With HSE06 with spin-orbit coupling, we obtain for Ba₂HgTeF₄ [No. 156] an overall share of the conduction edge's spins on one axis in HSE06 of 50 %, an excess of the least direct gap over the band gap with spin-orbit coupling in HSE06 of 0.00 eV and a valley splitting of the valence edge in HSE06 of 0.000 meV.
With HSE06 with spin-orbit coupling, we obtain for Ba₃HgTe₂F₄ [No. 119] an overall share of the conduction edge's spins on one axis in HSE06 of 50 %, an excess of the least direct gap over the band gap with spin-orbit coupling in HSE06 of 0.00 eV and a valley splitting of the valence edge in HSE06 of 0.000 meV.